Calculated properties

When BaSr3Ga4Si4 in P-6m2 is calculated with r²SCAN, the volume is 24.6 Å³/atom.
We ran mBEEF on Zr2MoAg in P4/mmm and found that its volume is 19.2 Å³/atom.
When FePt5 in No. 65 is calculated with HSE, the volume is 14.9 Å³/atom.
We ran HSE on TaTiPd2 in No. 99 and found that its volume is 15.9 Å³/atom.
When TiAlMoNi in No. 35 is calculated with MACE-MPA-0 (machine-learned potential), the volume is 14.0 Å³/atom.
We ran r²SCAN on Ti4C in No. 141 and found that its volume is 14.3 Å³/atom.
We ran GGA-PBEsol on Nb2Mo3 in I4/mmm and found that its volume is 16.1 Å³/atom.
When NbCoSi in No. 216 is calculated with HSE, the volume is 14.4 Å³/atom.
We ran r2SCAN+rVV10 on MnGa in No. 63 and found that its volume is 14.4 Å³/atom.
We ran r²SCAN on Ga5P4Sb in No. 160 (at 3 GPa) and found that its volume is 21.1 Å³/atom.
When Ti2Pt2InSb in No. 122 is calculated with r²SCAN, the volume is 19.8 Å³/atom.
We ran r²SCAN on YHfInGa in No. 216 and found that its volume is 22.2 Å³/atom.
When Ba4SbTe2I in I4/mmm is calculated with HSE, the volume is 44.5 Å³/atom.
When LaAgMgCd4 in No. 123 is calculated with SOGGA, the volume is 23.9 Å³/atom.
When PdAuAg in I4mm is calculated with r²SCAN, the volume is 16.5 Å³/atom.
We ran LDA+SOC on Ga3AlAs2Sb2 in No. 25 and found that its volume is 24.9 Å³/atom.